DFT results

compound; case; method; remark; result
amorphous SiO₂ surface bearing 4.1 Si-CH₃ groups per square nanometer; etch step (*O)3Si(CH3) + H2O(g) → (*O)2Si(CH3)(OH) + *OH (H2O breaking the Si-O back bond), at the Si that starts bonded to O at 1.62, O at 1.64, O at 1.67 and C at 1.85 Å, whose 1.62 Å bond breaks, 1.45 nm² cell; r²SCAN+rVV10; "may include the release of crowding strain; one patch of a glass that a learned potential made; one site of one small amorphous model; charges from the smooth valence density"; combined Bader charge of the atoms originally in the gas phase, with the products still adsorbed -0.12 e
β-Si₃N₄(0001) with OH and NH coverages of 6.0 and 6.0 nm⁻²; etch step (*N)2(*NH)Si(OH) + H2O(g) → (*N)2Si(OH)2···*NH2 (H2O adding across the Si-N back bond (to *NH)), 1.50 nm² cell; r²SCAN+rVV10; "the surface is metastable, as it has a lower form; charges from the smooth valence density"; "Σq_Bader (gas-derived atoms, TS) -0.19 e; combined Bader charge of the atoms originally in the gas phase, with the products still adsorbed -0.32 e"